compound & system & theory & remark & result \\
\hline
aluminium nitride (AlN) & N vacancy, charge +1, atom: N with 4 Al at 1.86 to 1.92 Å, 3.1 Å from the defect & r2SCAN & the vacancy's electrons may be shared out unevenly & ground-state Bader charge of N -2.40 e; Bader charge difference Δq of N (defective minus pristine crystal) 0.00 e \\
(2×2) phase of fcc-site O on Ir(111) at 1/4 ML coverage & N atom (bonded to N) of intact adsorbed N2, coverage 0.98 per nm² & r2SCAN on r2SCAN+rVV10 geometries & - & ground-state Bader charge of N 0.38 e; QTAIM charge of N in the presence of the core hole, including the hole's charge -0.56 e; number of electrons gained by the adsorbate on core-hole formation from Bader analysis, which overestimates the charge transfer 0.95 \\